Simulation summary

We ran r2SCAN on orthorhombic NaUO₅B(010) (Pbcm) (O termination above U, from the bulk band edges) and found that its ionization energy is 6.99 eV.

We ran HSE06 on orthorhombic Sn₄AuK₃(010) (Pmmn) (K termination above Sn, from the bulk band edges) and found that its ionization energy is 2.24 eV.

We ran HSE06 on monoclinic VLiRb₂Cl₆(100) (C2/m) (Rb termination above Cl, from the bulk band edges) and found that its ionization energy is 6.56 eV.

When the (010) surface of Gd2Si2O7 (P21/c) (ending in O (out of GdO) over half a plane of O, half a plane of O, Si, O, Gd (out of GdO) and GdSiO, from the bulk band edges) is calculated with r2SCAN, the ionization energy is 7.88 eV.

We ran HSE06 on tetragonal ZnSr₂Si₂O₇(110) (P4̄2₁m) (Sr termination above 2 O, from the bulk band edges) and found that its ionization energy is 6.09 eV.

When orthorhombic Al₂Sr₃N₄(001) (Pnna) (2 Sr termination above Sr, from the bulk band edges) is calculated with r2SCAN, the ionization energy is 2.37 eV.

When tetragonal CuBiOSe(101) (P4/nmm) (Se termination above CuO, from the bulk band edges) is calculated with HSE06, the ionization energy is 5.52 eV.

We ran HSE06 on orthorhombic AlAgTeS(101) (I2₁2₁2₁) (Ag termination above S, from the bulk band edges) and found that its ionization energy is 5.89 eV.